First-principles data

aqueous Si-N scission with H2F3⁻ as the etching species (Si(CH3)2(NH2)-NHSiH3 cluster for SiCN), microsolvated by 3 extra waters, 1 mol/L etchant, associative route by ωB97M-V/SMD//B3LYP-D4 (remark: this method missed its lab check; probably overstates the barrier, as another protonated group would leave first; ωB97M-V's Si-N barriers are far below those from measured etch rates) → Gibbs energy barrier at 25 °C (largest rise from the reactants or any minimum reached first) 43.1 kJ/mol, log10 of the Eyring rate per bond in s⁻¹ (25 °C, 1 mol/L of etchant) 5.2, log10 of the second-order Eyring rate constant per bond in L mol⁻¹ s⁻¹ (25 °C, dilute limit) 9.7
In–N bond rupture by aqueous HF2⁻ attack on the [In(OH)3–NH2]⁻ cluster used to model InN in alkali, alternative path (not the lowest found) with the incoming ligand adding to the metal first, 3 extra explicit waters, 1 M etchant by r2SCAN-D4/SMD//B3LYP-D4 (remark: this method missed its lab check; continuum solvation is poor at so high a charge; the metal has fewer neighbors than in many solids, so may react far more easily than its film; the metal may hold too few waters; ωB97M-V's barriers on metals are below measured ones) → Gibbs energy barrier at 25 °C (largest rise from the reactants or any minimum reached first) 41.1 kJ/mol
the aqueous cleavage of the W-O bond of WO2(OH)-OWO2OH (a cluster model of WO3) by OH⁻, 3 further explicit waters, etchant at 1 mol/L, hydrolysis by PBE0-D3(BJ)/SMD//B3LYP-D4 (remark: this method missed its lab check; the vibrations don't confirm a saddle; the metal has fewer neighbors than in many solids, so may react far more easily than its film; the metal may hold too few waters; ωB97M-V's barriers on metals are below measured ones; forms with a further bridge, which can be much lower, were left out) → Gibbs energy barrier at 25 °C (largest rise from the reactants or any minimum reached first) 41.1 kJ/mol, log10 of the Eyring rate per bond in s⁻¹ (25 °C, 1 mol/L of etchant) 5.6
the aqueous cleavage of the Si-P bond of SiH2(OH)-PH2 (a cluster model of phosphorus-doped silicon) by NH2O⁻, 3 further explicit waters, etchant at 1 mol/L, associative path by r2SCAN-D4/SMD//B3LYP-D4 (remark: this method missed its lab check) → Gibbs energy barrier at 25 °C (largest rise from the reactants or any minimum reached first) 32.8 kJ/mol, log10 of the Eyring rate per bond in s⁻¹ (25 °C, 1 mol/L of etchant) 7.0